Simulation summary

Within r2SCAN, Y substituting for Sr in α-Sr2VO4 (I4/mmm) (1 in 10) is found to have a N(E) within ~0.4 eV of E$_F$ of 0.227 states/eV per atom, a spin polarization P close to the Fermi level of 96.20 %, a net spin magnetic moment per cell of 6 Bohr magnetons and a maximum spin magnetic moment on a single atom of 1.190 Bohr magnetons. Within PBEsol, tetragonal Al$_4$Au$_3$GeLa$_2$ (P-4m2, No. 115) is found to have a N(E) within ~0.4 eV of E$_F$ of 0.407 states/eV per atom. Within HSE06, orthorhombic LaNi$_4$Si (Cmmm, No. 65) is found to have a N(E) within ~0.4 eV of E$_F$ of 0.412 states/eV per atom. Within r2SCAN+D3(BJ)-ATM, a Hg-on-Zn substitution ($\mathrm{Hg_{Zn}}$) in rhombohedral Hf$_2$Rh$_4$ScZn (R-3m, No. 166) (1 out of 4) is found to have a N(E) within ~0.4 eV of E$_F$ of 0.522 states/eV per atom. trigonal Mo$_3$P$_7$Ta$_2$W$_2$ (P3m1, No. 156) was studied in GAM (remark: doubtful), where its N(E) within ~0.4 eV of E$_F$ equals 0.376 states/eV per atom. Within PBEsol, Ca2Pt3PdAl4 (P-4m2) is found to have a N(E) within ~0.4 eV of E$_F$ of 0.506 states/eV per atom. An Al-on-Mg substitution ($\mathrm{Al_{Mg}}$) in orthorhombic La$_4$Mg$_3$ (Cmmm, No. 65) (1 out of 12) was studied in HSE06, where its N(E) within ~0.4 eV of E$_F$ equals 1.088 states/eV per atom. Within PBEsol, orthorhombic CuLa$_3$ (Imm2, No. 44) is found to have a N(E) within ~0.4 eV of E$_F$ of 1.192 states/eV per atom.